Within DFT (r2SCAN), a Ga atom (neighbours O at 1.85, 1.89, 1.96 and 2.24 Å; H at 1.60 Å; nearest metal Ga at 2.89 Å; 1.6 Å from the defect) at an O vacancy holding one H (charge +1; as H on metal; the missing O was bonded to 2 Ga and 1 Zn; nearest metals Ga at 1.8 Å, Zn at 2.0 Å, Ga at 3.1 Å, Ga at 3.5 Å and Zn at 3.6 Å) in non-crystalline Ga-Zn oxide of metal composition Ga:Zn = 1:1 (remark: such values missed their lab check; a learned potential made the glass) is found to have a quadrupole coupling C_Q of ⁷¹Ga of 20.3 MHz and a field-gradient asymmetry η of 0.60. A Ga atom (neighbours O at 1.84, 1.85 and 1.88 Å; H at 1.66 Å; nearest metal Ga at 3.10 Å; 1.66 Å from the defect) at an O vacancy holding one H (charge +1; as H on metal; the missing O was bonded to 3 Ga; nearest metals Ga at 1.7 Å, Ga at 2.1 Å, Ga at 2.2 Å, Ga at 3.4 Å and Ga at 3.6 Å) in non-crystalline In-Ga oxide of metal composition In:Ga = 1:5 was studied in DFT (r2SCAN) (remark: such values missed their lab check; a learned potential made the glass; the structure isn't a minimum in HSE06), where its quadrupole coupling C_Q of ⁷¹Ga equals -16.3 MHz and its field-gradient asymmetry η equals 0.68. A Ga atom (bonded to 4 O; 3.47 Å from the defect) at interstitial H (charge -1; as H on metal; nearest metals Ga at 1.6 Å, Ga at 1.9 Å, Ga at 2.9 Å, Ga at 3.0 Å and Ga at 3.4 Å) in amorphous Ga2O3 was studied in LAK on r2SCAN geometries (remark: such values missed their lab check; a learned potential made the glass; usually not the lowest form at this charge; includes a lasting rearrangement of the glass), where its quadrupole coupling C_Q of ⁷¹Ga equals 20.3 MHz. Within LAK on r2SCAN geometries, a Ga atom (bonded to 5 O at 1.84 to 2.06 Å) in amorphous 1:2:1 indium-gallium-zinc oxide (quenched structure 7, no defects) (remark: such values missed their lab check; a learned potential made the glass) is found to have a quadrupole coupling C_Q of ⁷¹Ga of -14.0 MHz. A Ga atom (bonded to 4 O; 3.55 Å from the defect) at an O vacancy (charge 0; the missing O was bonded to 1 In, 2 Ga and 1 Zn; nearest metals Ga at 1.5 Å, Zn at 1.7 Å, Ga at 2.3 Å, In at 2.3 Å and Ga at 3.5 Å) in amorphous In-Ga-Zn oxide (In:Ga:Zn = 1:4:1) was studied in DFT (r2SCAN) (remark: such values missed their lab check; a learned potential made the glass), where its quadrupole coupling C_Q of ⁷¹Ga equals 13.3 MHz and its field-gradient asymmetry η equals 0.57. Within LAK on r2SCAN geometries, a Ga atom (bonded to 4 O; 3.25 Å from the defect) at an O vacancy with one H 2.2 Å away (charge -1; as H on metal; the missing O was bonded to 2 In and 1 Zn; the metals nearest to the vacant site are In at 1.6 Å, Zn at 1.7 Å, In at 2.4 Å, Ga at 3.3 Å and In at 3.5 Å) in amorphous 3:1:1 indium-gallium-zinc oxide (remark: such values missed their lab check; a learned potential made the glass; it may ionize in a larger cell; metals trap two of the electrons, and in HSE06 such forms are almost never as stable as charge +1; the sign means little, as η is near 1) is found to have a quadrupole coupling C_Q of ⁷¹Ga of 22.1 MHz. Within DFT (r2SCAN), a Ga atom (bonded to 4 O; 3.71 Å from the defect) at an O vacancy with one H 2.3 Å away (charge -1; as H on metal; the missing O was bonded to 2 Ga and 1 Zn; the metals nearest to the vacant site are Ga at 1.6 Å, Ga at 1.8 Å, Zn at 2.5 Å, Zn at 2.9 Å and Zn at 3.3 Å) in amorphous Ga-Zn oxide (Ga:Zn = 1:5) (remark: such values missed their lab check; a learned potential made the glass; metals trap two of the electrons, and in HSE06 such forms are almost never as stable as charge +1) is found to have a quadrupole coupling C_Q of ⁷¹Ga of 12.2 MHz and a field-gradient asymmetry η of 0.23. A Ga atom (bonded to 4 O at 1.84 to 1.87 Å) in amorphous 3:2:1 indium-gallium-zinc oxide (quenched structure 8, no defects) was studied in LAK on r2SCAN geometries (remark: such values missed their lab check; a learned potential made the glass), where its quadrupole coupling C_Q of ⁷¹Ga equals 8.9 MHz. Within DFT (r2SCAN), a Ga atom (bonded to 4 O; 3.10 Å from the defect) at an O vacancy holding one H (charge -1; as H on metal; the missing O was bonded to 1 In, 1 Ga and 1 Zn; nearest metals Zn at 1.7 Å, In at 1.9 Å, Ga at 2.3 Å, Ga at 2.6 Å and Ga at 3.1 Å) in amorphous InGaZnO4 (remark: such values missed their lab check; a learned potential made the glass; it may ionize in a larger cell; metals trap two of the electrons, and in HSE06 such forms are almost never as stable as charge +1) is found to have a quadrupole coupling C_Q of ⁷¹Ga of -13.2 MHz and a field-gradient asymmetry η of 0.40. Within LAK on r2SCAN geometries, a Ga atom (bonded to 5 O; 2.59 Å from the defect) at interstitial H (charge -1; as a hydroxyl; nearest metals Ga at 2.6 Å, In at 2.7 Å, In at 2.9 Å, In at 2.9 Å and Ga at 2.9 Å) in non-crystalline In-Ga oxide of metal composition In:Ga = 1:1 (remark: such values missed their lab check; a learned potential made the glass; metals trap two of the electrons, and in HSE06 such forms are almost never as stable as charge +1) is found to have a quadrupole coupling C_Q of ⁷¹Ga of -9.8 MHz. A Ga atom (bonded to 4 O; 3.89 Å from the defect) at an O vacancy (charge +2; the missing O was bonded to 2 Ga and 1 Zn; nearest metals Ga at 2.0 Å, Ga at 2.4 Å, Zn at 2.9 Å, Ga at 3.0 Å and Zn at 3.7 Å) in non-crystalline Ga-Zn oxide of metal composition Ga:Zn = 2:1 was studied in HSE06 on r2SCAN geometries (remark: such values missed their lab check; a learned potential made the glass; includes a lasting rearrangement of the glass), where its quadrupole coupling C_Q of ⁷¹Ga equals -18.2 MHz. A Ga atom (bonded to 4 O at 1.81 to 1.88 Å) (the 3rd highest in coupling of 4 such) in non-crystalline Ga-Zn oxide of metal composition Ga:Zn = 5:1 (quenched structure 6, no defects) was studied in r2SCAN with semicore states (remark: such values missed their lab check; a learned potential made the glass), where its quadrupole coupling C_Q of ⁷¹Ga equals 14.3 MHz. Within DFT (r2SCAN), a Ga atom (bonded to 4 O; 2.77 Å from the defect) at an O vacancy holding two H (charge +2; as one H on metal and a hydroxyl; the missing O was bonded to 2 Ga and 1 Zn; nearest metals Ga at 1.8 Å, Zn at 1.9 Å, Ga at 2.8 Å, Ga at 3.2 Å and In at 3.5 Å) in amorphous 10:1:1 indium-gallium-zinc oxide (remark: such values missed their lab check; a learned potential made the glass; the sign means little, as η is near 1) is found to have a quadrupole coupling C_Q of ⁷¹Ga of -17.7 MHz and a field-gradient asymmetry η of 0.98. A Ga atom (bonded to 4 O; 2.93 Å from the defect) at an O vacancy holding one H (charge +1; as H on metal; the missing O was bonded to 3 Ga; nearest metals Ga at 1.9 Å, Ga at 2.3 Å, Ga at 2.7 Å, Ga at 2.9 Å and Ga at 2.9 Å) in amorphous In-Ga oxide (In:Ga = 1:2) was studied in HSE06 on r2SCAN geometries (remark: such values missed their lab check; a learned potential made the glass), where its quadrupole coupling C_Q of ⁷¹Ga equals 23.6 MHz. A Ga atom (bonded to 3 O and 1 H; to 4 O without the defect; 1.74 Å from the defect) at an O vacancy holding one H (charge +1; as H on metal; the missing O was bonded to 3 Ga; nearest metals Ga at 1.8 Å, Ga at 1.9 Å, Ga at 2.5 Å, Zn at 3.4 Å and Zn at 3.6 Å) in non-crystalline Ga-Zn oxide of metal composition Ga:Zn = 1:2 was studied in HSE06 on r2SCAN geometries (remark: such values missed their lab check; a learned potential made the glass; includes a lasting rearrangement of the glass), where its quadrupole coupling C_Q of ⁷¹Ga equals 33.0 MHz. A Ga atom (bonded to 4 O; 2.97 Å from the defect) at interstitial H (charge -1; as a hydroxyl; nearest metals Zn at 2.4 Å, Zn at 2.5 Å, Ga at 2.5 Å, In at 2.8 Å and Ga at 3.0 Å) in amorphous 2:1:3 indium-gallium-zinc oxide was studied in DFT (r2SCAN) (remark: such values missed their lab check; a learned potential made the glass; metals trap two of the electrons, and in HSE06 such forms are almost never as stable as charge +1; includes a lasting rearrangement of the glass), where its quadrupole coupling C_Q of ⁷¹Ga equals 13.8 MHz and its field-gradient asymmetry η equals 0.33. A Ga atom (with a share of the trapped electrons; neighbours O at 1.85, 1.94 and 2.00 Å; nearest metal Ga at 2.47 Å; 0.93 Å from the defect) at an O vacancy (charge 0; the missing O was bonded to 2 Ga and 1 Zn; nearest metals Ga at 0.9 Å, Ga at 2.0 Å, Zn at 2.2 Å, Zn at 2.9 Å and Ga at 3.2 Å) in amorphous 2:3:1 indium-gallium-zinc oxide was studied in LAK on r2SCAN geometries (remark: such values missed their lab check; a learned potential made the glass; includes a lasting rearrangement of the glass), where its quadrupole coupling C_Q of ⁷¹Ga equals -24.3 MHz and its field-gradient asymmetry η equals 0.66. A Ga atom (bonded to 4 O; 2.66 Å from the defect) at an O vacancy (charge 0; the missing O was bonded to 2 Ga and 2 Zn; nearest metals Ga at 1.5 Å, Zn at 1.6 Å, Zn at 2.3 Å, Ga at 2.7 Å and Ga at 3.5 Å) in amorphous In-Ga-Zn oxide (In:Ga:Zn = 1:3:6) was studied in LAK on r2SCAN geometries (remark: such values missed their lab check; a learned potential made the glass), where its quadrupole coupling C_Q of ⁷¹Ga equals -33.0 MHz. Within DFT (r2SCAN), a Ga atom (bonded to 4 O; 3.32 Å from the defect) at an O vacancy holding one H (charge +1; as H on metal; the missing O was bonded to 2 In and 2 Ga; nearest metals In at 1.9 Å, Ga at 2.0 Å, In at 2.1 Å, Ga at 2.9 Å and Ga at 3.6 Å) in non-crystalline In-Ga oxide of metal composition In:Ga = 2:1 (remark: such values missed their lab check; a learned potential made the glass; includes a lasting rearrangement of the glass) is found to have a quadrupole coupling C_Q of ⁷¹Ga of 19.4 MHz and a field-gradient asymmetry η of 0.68. Within LAK on r2SCAN geometries, a Ga atom (bonded to 4 O at 1.83 to 1.91 Å) (the lower in coupling of 2 such) in amorphous In-Ga-Zn oxide (In:Ga:Zn = 1:1:2) (defect-free, quenched sample 8) (remark: such values missed their lab check; a learned potential made the glass) is found to have a quadrupole coupling C_Q of ⁷¹Ga of -10.3 MHz. A Ga atom (bonded to 4 O; 2.69 Å from the defect) at an O vacancy holding one H (charge -1; as H on metal; the missing O was bonded to 1 In, 1 Ga and 1 Zn; nearest metals Ga at 1.5 Å, Zn at 1.9 Å, In at 2.0 Å, Zn at 3.4 Å and Zn at 3.7 Å) in amorphous In-Ga-Zn oxide (In:Ga:Zn = 2:1:2) was studied in DFT (r2SCAN) (remark: such values missed their lab check; a learned potential made the glass; it may ionize in a larger cell; metals trap two of the electrons, and in HSE06 such forms are almost never as stable as charge +1), where its quadrupole coupling C_Q of ⁷¹Ga equals 11.0 MHz and its field-gradient asymmetry η equals 0.64.